First-principles data

Calculations on vacancy-mediated migration of Si in Ta2AlC (No. 194) (Al-site substitutional–vacancy pair, vacancy also on the Al site) with DFT (r2SCAN) yield a Q_Bader(Si), lowest-energy state of -1.20 e, a magnetic moment of Si in the lowest-energy state of 0 μ_B, a ground-state relaxation volume of -4.7 Å3, a nearest silicon-tantalum separation in the lowest-energy state of 2.73 Å and a nearest silicon-aluminum separation in the lowest-energy state of 3.00 Å.
With r²SCAN on r²SCAN+rVV10 geometries, we obtain for a surface Si atom (bonded to H and 3 N; 0.2 Å below the adsorbate-free surface's top heavy atom; Si-N 1.64 to 1.79 Å; one of 2 alike) beside reacted trisilylamine (split into H6NSi3 (on N and Si) and 3 × H (on Si)) on beta-Si3N4 (0001) (clean surface) (surface concentration Γ = 0.67 nm⁻²) (remark: the surface is metastable, as it has a lower form; other products may be lower) a Bader charge on Si in the ground state of 2.97 e, a QTAIM charge of Si in the presence of the core hole, including the hole's charge of 2.76 e and an initial-state ΔBE(Si 2p3/2) range across like atoms (max − min) of 0.26 eV.